{"formula": "Ga4InP4As", "sg": "Cm, no. 8", "case": "(010) slab, 7.9 Å slab", "xc": "r2SCAN", "surface energy per unit area [J/m^2]": 0.79}
{"formula": "AlRhRuTi", "sg": "F-43m, no. 216", "case": "(110) slab, 4.3 Å slab", "xc": "PET-OMAD-S (machine-learned potential)", "surface energy per unit area [J/m^2]": 2.33}